Simulation summary

HSE06 ΔSCF run on amorphous Hf0.5Zr0.5O2 film on amorphous SiO2, Zr atom (bonded to 6 O at 2.01 to 2.47 Å; 4.5 Å from the defect's centre; 6.1 Å into the amorphous Hf0.5Zr0.5O2 from the interface) at interstitial H (charge -1; 3.0 Å into the amorphous Hf0.5Zr0.5O2 from the interface) in a stack (remark: atoms' shifts narrowly missed their lab check; one small model of the interface) finished: Zr 3d binding energy shift with respect to the same atom without the defect = -0.13 eV